Calculated properties

Calculations on AlGa3P2Bi2 [#5] with PBEsol+D3(BJ) yield a volume of 25 Å³/atom.
With r2SCAN, we obtain for Zr2CdC (zirconium cadmium carbide) [#194] (in the unit cell of Zr2InC) a density of states within about 0.2 eV of the Fermi level of 0.611 states/eV per atom.
Calculations on Cs2SnCl4Br2 [C2/m] with r2SCAN+D3(BJ) yield a static permittivity of 6.
With MS-PBEl, we obtain for RbF2 [I4/mmm] (+3% uniaxial strain along [100]) a density of states within about 0.2 eV of the Fermi level of 1.681 states/eV per atom and a mean Fermi velocity of 0.657 10⁵ m/s.
Calculations on CsRbCdZrO4 [I-4] with MACE-MPA-0 (machine-learned potential) (remark: doubtful: the cell and its end members may not have kept one structure) yield an energy of mixing from Rb2CdZrO4 and Cs2CdZrO4 in the I-4 structure of 8.558 meV/atom.
Calculations on HgGa4Bi4Se (mercury gallium bismuth selenide) [#160] with PET-MAD-S 1.6 (machine-learned potential) yield an elastic constant C44 of 19.23 GPa, a Poisson's ratio (Hill average) of 0.282, a longitudinal speed of sound in a polycrystal of 3.140 km/s, a transverse speed of sound in a polycrystal of 1.729 km/s and an elastic Debye temperature of 181.3 K.
With evGW@r2SCAN, we obtain for SiBr4 [I-42m] (at 2 GPa) a computed band gap of 7.4 eV.
Calculations on TiReSSe3 [P3m1] with r2SCAN yield a density of states within about 0.2 eV of the Fermi level of 0.557 states/eV per atom, a spin polarisation near the Fermi level of 63.61 % and a largest spin moment on one atom of 0.847 μB.